[MACE-MPA-0 (machine-learned potential)] IrCu3 (space group Cmmm): incompressibility = 179 GPa
[SevenNet-l3i5 (machine-learned potential)] Mg2O6SiSn (space group Cm): incompressibility = 85 GPa
[GGA-PBE] MoNb (space group Pm-3m): incompressibility = 217 GPa
[SevenNet-l3i5 (machine-learned potential)] GeTi2O6 (space group C2): incompressibility = 15 GPa
[EAM (force field)] AuPt (space group P-6m2) (remark: doubtful: it relaxed to a cell whose proportions differ from the given one's by over 8%): incompressibility = 165 GPa
[GGA-PBE] O2PbSeTi (space group P4/mmm), keeping the PbTiO2S lattice: incompressibility = 141 GPa
[GGA-PBEsol] gold: incompressibility = 175 GPa [observed: bulk modulus = 165 GPa (typical value)]
[GGA-PBE] Hf3O8Si (space group P-43m), keeping the Hf3TiO8 lattice: incompressibility = 207 GPa
[optB86b-vdW] rocksalt hafnium nitride: incompressibility = 283 GPa [observed: bulk modulus = 306 GPa (rock salt)]
[PET-MAD-S 1.6 (machine-learned potential)] ZrGe2SiO8 (space group Cmm2): incompressibility = 242 GPa
[PET-OMat-S (machine-learned potential)] Al2Au2KSc (space group Cm): incompressibility = 45 GPa
[GGA-PBE] alpha-MnS (space group Fm-3m) (remark: not the ground state): incompressibility = 54 GPa [observed: bulk modulus = 81 GPa (298 K, isothermal)]